Calculated properties

With r2SCAN+rVV10 shifted to the HSE06 gap, we obtain for NaPbNpCl6 (P-31c) a long-wavelength index of refraction of 1.78, an optical permittivity ε_opt of 3.16, a n(589 nm) of 1.81, a birefringence in the long-wavelength limit of 0.064, a Δn at 589 nm of 0.072 and a νd of 36.
With DFT-HSE06, we obtain for Li2ScTiS4 (P2/m) a calculated smallest direct band-gap energy Eg,dir of 1.68 eV.
With DFT-r2SCAN, we obtain for Mn3Co2RuAs3 (Amm2) an enthalpy of formation of -0.3 eV/atom.
With DFT-r2SCAN, we obtain for Co2Ni2Ir5 (C2/m) a Js of 0.70 T and a spin polarization ratio at the Fermi level of -15 %.
Calculations on HfV6Ge6 (P6/mmm) with DFT-r2SCAN yield a C11 of 318 GPa, a C12 of 90.2 GPa, a C13 of 81.9 GPa, a C33 of 331 GPa and a C44 of 113 GPa.
Calculations on antiperovskite Sr3SbN (Pm-3m) with r2SCAN+rVV10 yield an EFG Vzz (Sr) of -20.6 ×10²¹ V/m², an EFG asymmetry parameter η at the Sr site of 0.00, a size of the Sr NMR quadrupolar coupling CQ of 152 MHz, a highest-frequency Sr NQR line of 25.4 MHz, an EFG Vzz (Sb) of 0.00 ×10²¹ V/m² and an EFG Vzz (N) of 0.00 ×10²¹ V/m².
With DFT-r2SCAN, we obtain for ZrNiPdZn (F-43m) a free-carrier plasma frequency of 5.03 eV, a square root of the mean-square Fermi velocity of 4.88 ×10⁵ m/s and a resistivity–mean free path product (ρλ) of 9.88 ×10⁻¹⁶ Ω m².
With DFT-r2SCAN, we obtain for LaPd6As4 (P-6m2) a free-carrier plasma frequency of 3.32 eV, a square root of the mean-square Fermi velocity of 3.93 ×10⁵ m/s, a resistivity–mean free path product (ρλ) of 19.0 ×10⁻¹⁶ Ω m², an ωp,min of 2.84 eV, a maximum plasma frequency of 4.12 eV and a ρλ along the most favorable axis of 13.4 ×10⁻¹⁶ Ω m².
With DFT-r2SCAN, we obtain for ScZrCu2 (Cmcm) a net spin moment of 0.1 μB per atom.
With DFT-r2SCAN, we obtain for LiYbW2O8 (P2/c) a C46 of 14.8 GPa.
Calculations on Pt2FeAl (I4/mmm) with DFT-r2SCAN yield an enthalpy of formation of -0.7 eV/atom.
With r2SCAN+rVV10, we obtain for ordered Sr0.5Ca0.5IBr (C2/m) an effective mass of holes in a direction inclined at 25° to [101] of 0.40 m₀, a hole effective mass along [010] of 1.5 m₀ and an effective mass of holes in a direction inclined at 14° to [10−1] of 4.0 m₀.
With DFT-r2SCAN, we obtain for CaMo6Se4S4 (P1) a minimum Mo–S interatomic distance of 2.38 Å, a minimum Mo–Se interatomic distance of 2.55 Å and a minimum Ca–S interatomic distance of 2.77 Å.
Calculations on K3NpSe4 (P2/c) with r2SCAN+rVV10 yield a net spin moment of 0.0 μB per atom.
With DFT-r2SCAN, we obtain for melilite-type Ca2ZnGe2O7 an average Bader charge of Ca of 1.66 e, an average Bader charge of Zn of 1.32 e, an average Bader charge of Ge of 2.39 e and an average Bader charge of O of -1.35 e.
With DFT-r2SCAN, we obtain for Mg2PdIn5 (Cmcm) an imaginary dielectric function ε2 (interband only) at 3 eV of 6.9 and an imaginary dielectric function ε2 (interband only) at 5 eV of 2.5.